DFT results

amorphous ZnSnO3, reaction Zn-O + H2O → Zn-OH + H-O of one molecule with one Zn-O bond, at one 2.01 Å bond picked for a low transition state, with the attacked Zn bonded to 4 O, and the leaving O to 2 Sn and 1 Zn at angles of 98° and 132° to the bond by transition-state theory on r2SCAN+rVV10 (remark: not checked against measurements; a learned potential made the glass; other bonds change too; may be several orders of magnitude too high; the search is unsure in glasses with a metal; includes a lasting rearrangement of the glass; no tunnelling or back reaction) => common logarithm of the rate per bond in s⁻¹ at sorption equilibrium with 1 bar of gas at 25 °C 4.5
vitreous SnO2, reaction Sn-O + NH3 → Sn-NH2 + H-O of one molecule with one Sn-O bond, at one 2.05 Å bond picked for a low transition state, with the attacked Sn bonded to 5 O, and the leaving O to 3 Sn at angles of 106° and 126° to the bond by transition-state theory on r2SCAN+rVV10 (remark: not checked against measurements; a learned potential made the glass; other bonds change too; the search is unsure in glasses with a metal; the attacked bond doesn't fully break; no tunnelling or back reaction) => common logarithm of the rate per bond in s⁻¹ at sorption equilibrium with 1 bar of gas at 400 °C 3.2, common logarithm of the rate per bond in s⁻¹ at sorption equilibrium with 1 bar of gas at 900 °C 3.8
hydrogenated amorphous silicon, with 10% H (modelled as H12Si108), reaction Si-Si + HCl → Si-Cl + H-Si of one molecule with one Si-Si bond, at one 2.29 Å bond picked as typical, with the attacked Si bonded to 1 H and 3 Si, and the leaving Si to 4 Si at angles of 103°, 113° and 123° to the bond by transition-state theory on r2SCAN+rVV10 (remark: not checked against measurements; a learned potential made the glass; some cells of the glass have a lower form; may be several orders of magnitude too high; the attacked bond doesn't fully break; no tunnelling or back reaction) => common logarithm of the rate per bond in s⁻¹ at sorption equilibrium with 1 bar of gas at 25 °C -12.1